DFT results

crystal	case	method	remark	result
α-cristobalite SiO2(101) slab with single (Q3) silanols at a coverage of 4.9 nm⁻²	C atom (in C8H17CoN2; bonded to 2 N and C) of the adsorbed product of the step O-H* + Co(iPr-amd)2 → O-Co(iPr-amd)* + HiPr-amd (iPr-amd = N,N'-diisopropylacetamidinato), adsorbed at an areal density of 0.61/nm²	r²SCAN ΔSCF on r²SCAN+rVV10 geometries	not checked against measurements; the product may have lower forms	initial-state part of the C 1s shift (relative to C bonded to 4 H in gaseous CH4) 3.34 eV
β-Si3N4(0001) (6.0 NH2/nm², 6.0 NH/nm²)	C atom (in C7H14HfN3; bonded to H, 2 C and Hf; one of 5 alike) of the adsorbed product of the step N-Hf(C5H5)(NMe2)2* + N2H4 → N-Hf(C5H5)(NMe2)(NHNH2)* + HNMe2 (earlier: HfCp(NMe2)3 binds at N-H and loses NMe2 as HNMe2), adsorbed at an areal density of 0.67/nm²	r²SCAN ΔSCF on r²SCAN+rVV10 geometries	not checked against measurements; the product may have lower forms	initial-state part of the C 1s shift (relative to C bonded to H, 2 C and Hf in gaseous HfCp(NMe2)3) -0.17 eV
hydroxylated hexagonal La2O3(0001) (10.0 OH/nm²)	C atom (in CH3Al; bonded to 3 H and Al) of the adsorbed product of the step O-H* + O-AlMe2* → (O)2AlMe* + CH4 (earlier: AlMe3 monomer binds at O-H and loses Me as CH4), adsorbed at an areal density of 0.83/nm²	r²SCAN ΔSCF on r²SCAN+rVV10 geometries	not checked against measurements; one of several forms of this termination; the surface is metastable, as it has a lower form; the product may have lower forms	initial-state part of the C 1s shift (relative to C bonded to 3 H and Al in gaseous AlMe3) -1.31 eV
bare TiN (100) substrate	C atom (bonded to H, 2 C and Ru; one of 4 alike) of intact adsorbed tricarbonyl(1,3-cyclohexadiene)ruthenium, adsorbed at an areal density of 0.86/nm²	r²SCAN ΔSCF on r²SCAN+rVV10 geometries	not checked against measurements	initial-state part of the C 1s shift (relative to C bonded to H, 2 C and Ru in gaseous Ru(chd)(CO)3, a mean over 4 such atoms, after adding the adsorbate-free surface's work function) -0.98 eV
bare RuAl (110) substrate	C atom (bonded to H, 2 C and Ru; C-C 1.42 to 1.43 Å, C-Ru 2.22 Å; one of 3 alike) of intact adsorbed Ru(EtCp)2, adsorbed at an areal density of 1.00/nm²	r²SCAN ΔSCF on r²SCAN+rVV10 geometries	not checked against measurements; partly dissociated, with a bond stretched by over 18%; at best metastable, as a reacted form is lower	initial-state part of the C 1s shift (relative to C bonded to H, 2 C and Ru in gaseous Ru(EtCp)2, a mean over 3 such atoms, after adding the adsorbate-free surface's work function) 1.87 eV
dimerized (100) surface of Si0.5Ge0.5 with (2×1) periodicity and one chlorine atom adsorbed on each dimer atom	C atom (in C5H5; bonded to 2 C, and to Si of the surface) of reacted MgCp2 (turned into C10H10ClMg (with Cl from the slab, on Cl and Si)), adsorbed at an areal density of 0.82/nm²	r²SCAN ΔSCF on r²SCAN+rVV10 geometries	not checked against measurements; one random arrangement of the alloy; other products may be lower	initial-state part of the C 1s shift (relative to C bonded to H, 2 C and Mg in gaseous MgCp2) 1.47 eV
bare cubic TaN(100), distorted	C atom (bonded to 3 H and C; one of 8 alike) of intact adsorbed Ti(OiPr)4, coverage 0.65 per nm²	r²SCAN ΔSCF on r²SCAN+rVV10 geometries	not checked against measurements; the thin slab distorts; the surface is metastable, as it has a lower form; the slab is probably too thin, so it may be 0.4 eV off	initial-state part of the C 1s shift (relative to C bonded to 3 H and C in gaseous Ti(OiPr)4, after adding the adsorbate-free surface's work function) 0.81 eV
hydroxylated monoclinic HfO2(-111) surface (2.3 terminal OH/nm², 2.3 bridging OH/nm²)	C atom (bonded to O and Cr; one of 5 alike) of intact adsorbed Cr(CO)6, adsorbed at an areal density of 0.76/nm²	r²SCAN ΔSCF on r²SCAN+rVV10 geometries	not checked against measurements; a bond of the surface opens	initial-state part of the C 1s shift (relative to C bonded to O and Cr in gaseous Cr(CO)6) -0.34 eV
pristine Mo(110)	C atom (bonded to 3 H and N; C-N 1.45 Å) of intact adsorbed Mo(NMe2)4, adsorbed at an areal density of 0.89/nm²	r²SCAN ΔSCF on r²SCAN+rVV10 geometries	not checked against measurements; partly dissociated, with a bond stretched by over 18%	initial-state part of the C 1s shift (relative to C bonded to 3 H and N in gaseous Mo(NMe2)4, after adding the adsorbate-free surface's work function) 2.38 eV
pristine W(110)	C atom (bonded to 3 H and C) of intact adsorbed BuNH2, adsorbed at an areal density of 0.88/nm²	r²SCAN ΔSCF on r²SCAN+rVV10 geometries	not checked against measurements	initial-state part of the C 1s shift (relative to C bonded to 3 H and C in gaseous BuNH2, after adding the adsorbate-free surface's work function) 1.04 eV